DFT results

At the PBEsol level, Ag4Au2TaNbS8 (space group P-4m2, No. 115) (-2% isotropic strain within the (001) plane) shows a lowest optical phonon at the zone centre (negative if imaginary) of 10.90 cm⁻¹. At the r²SCAN level, CsInTe2 (space group I-4m2) shows a lowest optical phonon at the zone centre (negative if imaginary) of 46.93 cm⁻¹. According to r²SCAN, CaSrICl3 (space group R3m, No. 160) has a lowest optical phonon at the zone centre (negative if imaginary) of 56.64 cm⁻¹, a mean electronic relative permittivity of 2.991, a long-wavelength refractive index (mean over directions) of 1.729 and a birefringence (extraordinary less ordinary index) of -0.026. At the HSE06+D3(BJ) level, Nb2O2IBr3 (space group P1, No. 1) (+1% strain applied along the [010] axis) shows a lowest optical phonon at the zone centre (negative if imaginary) of 65.74 cm⁻¹. According to r2SCAN+D3(BJ)-ATM, YBiV2O8 (space group I-4m2, No. 119) has a lowest optical phonon at the zone centre (negative if imaginary) of 75.81 cm⁻¹, a mean electronic relative permittivity of 4.672, a long-wavelength refractive index (mean over directions) of 2.162 and a birefringence (extraordinary less ordinary index) of 0.251. According to PBEsol, Y2ZnAl6 (space group C2/m) (remark: doubtful: it relaxed to a cell whose proportions differ from the given one's by over 8%) has a lowest optical phonon at the zone centre (negative if imaginary) of 89.43 cm⁻¹, a resistivity from phonons at 300 K (in the basal plane) of 18.14 μΩ cm, a resistivity from phonons at 300 K (along c) of 23.63 μΩ cm, an electron-phonon coupling constant λ of 0.234 and an electrons' mean free path at 300 K of 13.13 nm. According to PBEsol, ScInGaN3 (space group P3m1) (at 12 GPa) has a lowest optical phonon at the zone centre (negative if imaginary) of 128.0 cm⁻¹, a mean lattice thermal conductivity at 300 K of 11.83 W/(m K), a lattice thermal conductivity across the c axis at 300 K of 12.05 W/(m K), a lattice thermal conductivity along the c axis at 300 K of 11.38 W/(m K) and a mean lattice thermal conductivity at 300 K with a single isotope of each element of 11.88 W/(m K). At the r²SCAN level, Au2Ge2BiSb (space group Pm) shows a lowest optical phonon at the zone centre (negative if imaginary) of 38.03 cm⁻¹.